Simulation summary

adsorbate-free Ir(111) surface, ordered monolayer of the thiol C12H23F3S (R-SH → RS* + ½ H2, R = 12,12,12-trifluorododecyl), Γ = 3.14 molecules nm⁻², 1/cell by rev-vdW-DF2 (remark: this kind of calculation missed its lab check; such tilts were far too large) -> chain tilt angle from the surface normal 56 °
bare Rh(111) slab, Cl atom (bonded to Mo, and to 2 Rh of the surface; one of 2 alike) of intact adsorbed MoOCl4, 1.01 nm⁻² coverage by r2SCAN on r2SCAN+rVV10 geometries (remark: at best metastable, as a reacted form is lower) -> Bader effective charge of chlorine in the ground state -0.46 e, Cl Bader charge (core-hole state, incl. hole charge) -0.03 e, ΔN_Bader of the adsorbate (core-hole state minus ground state, overestimates charge transfer) 0.71
zirconium mononitride (ZrN) [Fm-3m], iron diffusion by exchange with a vacancy, Zr-site substitutional–vacancy pair, vacancy also on the Zr site by r2SCAN meta-GGA (remark: not checked against measurements; activation energies built on it missed their lab check) -> migration energy for three-dimensional diffusion 3.03 eV, highest saddle-point energy for solute jumps, relative to the most stable solute–vacancy pair 3.03 eV
amorphous Ga-Zn oxide (Ga:Zn = 2:1), O atom (neighbours Ga at 1.83 Å (which has 4 O), Zn at 1.96 Å (4 O), Zn at 2.00 Å (4 O)), defect-free, quenched sample 4, 1 eV broadening, energy scale calibrated to ZnO's measured peak by r2SCAN with half a core hole (remark: such values missed their lab check; a learned potential made the glass) -> X-ray absorption onset E_onset at the O K edge (0.25 Mb criterion) 532.40 eV, normalized first moment of the O K-edge XAS spectrum over 528–548 eV 538.57 eV, position of the 1st of 2 absorption peaks at the O K edge 535.3 eV, energy of the 2nd of 2 peaks in the O K-edge XANES 538.5 eV